PBE0-D3(BJ)//ωB97X-D3(BJ) run on gas-phase dissociative ionization e⁻ + Nb(OMe)3 → Nb(OMe)2⁺ + OCH3 + 2 e⁻ (remark: not checked against measurements) finished: thermochemical threshold at 0 K = 10.52 eV
r²SCAN-D4//ωB97X-D3(BJ) run on the gas-phase dissociative ionization e⁻ + MoMeF3 → MoF3 + CH3⁺ + 2 e⁻ (remark: not checked against measurements) finished: thermochemical threshold at 0 K = 12.42 eV
PBE0-D3(BJ)//ωB97X-D3(BJ) run on gas-phase electron-impact dissociative ionization e + Al(O)H → AlH⁺ + O + 2e (remark: not checked against measurements) finished: thermochemical threshold at 0 K = 13.15 eV
r²SCAN-D4//ωB97X-D3(BJ) run on the gas-phase dissociative electron attachment e⁻ + TiCl3(O2CH) → TiCl2(O2CH)⁻ + Cl (remark: not checked against measurements) finished: thermochemical threshold at 0 K = 2.29 eV